DFT results

Formula & Space group & Case & Functional & DOS near EF (about ±0.4 eV) [states/eV per atom] \\
\hline
Sn1 Ta3 & Pm-3n & tin-site magnesium (Mg_Sn), substitution level 1/8 & DFT (r2SCAN) & 1.001 \\
Cd1 Ga2 Hf1 & C2/m & - & DFT (r2SCAN) & 0.297 \\
C1 Ge9 & Cm & neutral hydrogen in an interstitial position (H_i), calculated in a cell of 30 atoms & HSE03 & 0.102 \\
YSc5S6 & C2/m & neutral N interstitial, 36-atom cell & vdW-DF3-opt1 & 0.490 \\